Simulation summary

[r²SCAN] c-Zr3N4 (space group I-43d), interstitial Ni: E_bind (single Ni interstitial) = -3.97 eV, volume occupied by a single inserted Ni atom = 22.6 Å³, change in total cell magnetisation on addition of one nickel atom = 0.00 μB